Computed values

At the SevenNet-l3i5 (machine-learned potential) level, Rh2Co3Ni in C2/m shows a bulk modulus B0 of 223 GPa. According to Stillinger-Weber (force field), Cd2TeSe in Pmc21 has an average volume per atom of 30.7 Å3/atom. According to HSEsol, an Al-on-Ge substitution (4-fold site) in SrAu2Ge2 in Cmme (site fraction 1/12) has a density of states N(E) averaged over approximately EF ± 0.4 eV of 0.339 states/eV per atom. At the DFT-PBEsol level, a Sn-on-vanadium substitution in Ta6VRu in I4/mmm (site fraction 1/4) shows a substitution energy of 0.96 eV. At the mBEEF level, a Ta-on-Zr substitution in Zr2WGe2 in P4/mbm (site fraction 1/12) shows a density of states N(E) averaged over approximately EF ± 0.4 eV of 0.371 states/eV per atom. At the DFT (r2SCAN) level, the neutral Cr vacancy in chromium dinitride (CrN2) in P63/mmc (54 atoms/cell) shows a total spin moment per cell of 0.000 μ_B and a highest spin magnetic moment among all atomic sites of 0.554 μ_B. At the hybrid DFT (HSE06) level, the (100) surface of YCo2Ge2 in I4/mmm (7.8 Å film) shows a computed band-gap energy of 0.00 eV. According to DFT (r2SCAN), TaNb3Ru5Co in Cm has an avg. distance from Nb to its 8 NNs of 2.693 Å and an avg. distance from Ta to its 8 NNs of 2.638 Å. According to HISS, Zr3Nb2CN4 in Cm has a density of states N(E) averaged over approximately EF ± 0.4 eV of 0.283 states/eV per atom. According to DFT (r2SCAN), a Rb-on-Cs substitution in Cs2MoCl4Br2 in I4/mmm (site fraction 1/8) has an a-axis lattice constant of 7.403 Å, a c of 10.71 Å, an average distance from the impurity site to the 12 nearest atoms of 3.697 Å and a relative variation of the volume per atom of -0.940 %. At the PET-OMat-S (machine-learned potential) level, KYTe4 in P4/nbm shows an average volume per atom of 35.1 Å3/atom. According to DFT (r2SCAN), an Au-on-Zn substitution in Nb4ZnC2P in P-6m2 (site fraction 1/4) has a substitution energy of -0.18 eV. According to SevenNet-l3i5 (machine-learned potential), BaSr3O8 in Fmmm has a transverse wave speed cT in a polycrystalline solid of 2.388 km s⁻¹ and an elastic Debye temperature θD of 314.2 K. At the DFT (r2SCAN) level, Pd substituting for Al in τ-MnAl in P4/mmm (1 in 16) shows a substitution energy of -0.03 eV. At the DFT (r2SCAN) level, Ga substituting for Si (3-fold site) in Ba2Si in P31m (1 in 9) shows an a-axis lattice constant of 8.741 Å, a c of 5.237 Å, an average distance from the impurity site to the 3 nearest atoms of 3.274 Å and a relative variation of the volume per atom of 0.809 %. According to HISS+SOC, an atomically thin sheet of W2Mo3S10 in Cm (1 monolayer) has an EA of 4.20 eV. At the PET-MAD-S 1.6 (machine-learned potential) level, Pd6AuSn in P-6m2 shows an average volume per atom of 15.9 Å3/atom. At the DFT (r2SCAN) level, a Ga-on-In substitution (6-fold site) in In7Sn3 in P63mc (site fraction 1/28) shows a substitution energy of 0.02 eV. According to hybrid DFT (HSE06), Ga5Sb3Se3 in Pmm2 has a computed band-gap energy of 0.86 eV. At the r2SCAN+SOC level, the (100) facet of praseodymium tetraboride (PrB4) in P4/mbm (3.6 Å thick film) shows a density of states N(E) averaged over approximately EF ± 0.2 eV of 0.381 states/eV per atom, a highest spin magnetic moment among all atomic sites of 1.951 μ_B and a maximum on-site orbital magnetic moment (absolute value) of 0.430 μ_B. At the DFT-PBEsol level, the SrPt2Ge (10-10) surface in P63/mmc (11.3 Å thick film) shows a density of states N(E) averaged over approximately EF ± 0.2 eV of 0.490 states/eV per atom. According to DFT-PBEsol, BaPd2InGe in P4/nmm has an average volume per atom of 21.9 Å3/atom. According to MVS, MgLaPtIn3 in Pmma has a density of states N(E) averaged over approximately EF ± 0.4 eV of 0.284 states/eV per atom. At the HSEsol level, the neutral Sb vacancy (next to 5 Ag, 2 In and 2 Sn) in Ag10In3SnSb2 in Pm (32 atoms/cell) shows a density of states N(E) averaged over approximately EF ± 0.4 eV of 0.288 states/eV per atom.